We ran DFT (r2SCAN) on tetragonal LiBaZr₂F₁₁ (lithium barium zirconium fluoride) (I4/m, tetragonal) (remark: without LO-TO splitting) and found that its highest zone-center phonon is 586 cm-1.

When orthorhombic RbCdAuS₂ (rubidium cadmium gold sulfide) (Pcca, orthorhombic) is calculated with r2SCAN+rVV10 (remark: without LO-TO splitting), the highest zone-center phonon is 350 cm-1.

When Ca5CoO6 (C2/m) is calculated with r2SCAN+U (remark: without LO-TO splitting), the highest zone-center phonon is 499 cm-1.

When CuHg2InS4 (Pmn21) is calculated with DFT (r2SCAN) (remark: without LO-TO splitting), the highest zone-center phonon is 315 cm-1.

We ran DFT (r2SCAN) on orthorhombic BiIn₂TaO₈ (bismuth indium tantalum oxide) (Cmmm, orthorhombic) (remark: without LO-TO splitting) and found that its highest zone-center phonon is 790 cm-1.

When ferric phosphate-II is calculated with r2SCAN+U (remark: without LO-TO splitting), the highest zone-center phonon is 1140 cm-1.

When TiRhBi (F-43m) is calculated with DFT (r2SCAN) (remark: without LO-TO splitting), the highest zone-center phonon is 208 cm-1.

When rhombohedral AlCmO₃ (R3̄c, rhombohedral) is calculated with DFT (r2SCAN) (remark: without LO-TO splitting), the highest zone-center phonon is 762 cm-1.

When trigonal GaGeSb (P3̄m1, trigonal) is calculated with r2SCAN+rVV10 (remark: without LO-TO splitting), the highest zone-center phonon is 253 cm-1.

We ran DFT (r2SCAN) on Zn(AsF6)F (Imma) (remark: without LO-TO splitting) and found that its highest zone-center phonon is 770 cm-1.

We ran DFT (r2SCAN) on hexagonal Laves phase CaMg₂ (remark: without LO-TO splitting) and found that its highest zone-center phonon is 286 cm-1.

When Co5MnSe8 (F-43m) is calculated with DFT (r2SCAN) (remark: without LO-TO splitting), the highest zone-center phonon is 288 cm-1.

We ran r2SCAN+rVV10 on monoclinic Y₂SnSe₄ (yttrium tin selenide) (C2/m, monoclinic) (remark: without LO-TO splitting) and found that its highest zone-center phonon is 210 cm-1.

When monoclinic NH₄Gd(C₂O₄)₂·H₂O (P2/c, monoclinic) is calculated with r2SCAN+rVV10 (remark: without LO-TO splitting), the highest zone-center phonon is 3559 cm-1.

We ran r2SCAN+rVV10 on hexagonal Cs₂RbAs (cesium rubidium arsenide) (P6₃/mmc, hexagonal) (remark: without LO-TO splitting) and found that its highest zone-center phonon is 104 cm-1.

When rhombohedral GaSiTe (R3̄m, rhombohedral) is calculated with r2SCAN+rVV10 (remark: without LO-TO splitting), the highest zone-center phonon is 463 cm-1.

We ran r2SCAN+rVV10 on Ga2TeSe2 (I41md) (remark: without LO-TO splitting) and found that its highest zone-center phonon is 288 cm-1.

We ran DFT (r2SCAN) on rhombohedral Sr₄N₂HBr (R3̄m, rhombohedral) (remark: without LO-TO splitting) and found that its highest zone-center phonon is 768 cm-1.

When tetragonal CaMg₁₄CoO₁₆ (calcium magnesium cobalt oxide) (P4/mmm, tetragonal) is calculated with r2SCAN+U (remark: without LO-TO splitting), the highest zone-center phonon is 660 cm-1.

We ran DFT (r2SCAN) on orthorhombic Mg₂MnN₃ (magnesium manganese nitride) (Cmc2₁, orthorhombic) (remark: without LO-TO splitting) and found that its highest zone-center phonon is 837 cm-1.

When monoclinic K₂MgZn₂Se₄ (potassium magnesium zinc selenide) (C2/m, monoclinic) is calculated with r2SCAN+rVV10 (remark: without LO-TO splitting), the highest zone-center phonon is 283 cm-1.

When monoclinic ytterbium niobate is calculated with DFT (r2SCAN) (remark: without LO-TO splitting), the highest zone-center phonon is 803 cm-1.

We ran DFT (r2SCAN) on Dy2HfS5 (Pnma) (remark: without LO-TO splitting) and found that its highest zone-center phonon is 367 cm-1.

We ran r2SCAN+rVV10 on monoclinic zinc hydrazinecarboxylate (Pc, monoclinic) (remark: without LO-TO splitting) and found that its highest zone-center phonon is 3479 cm-1.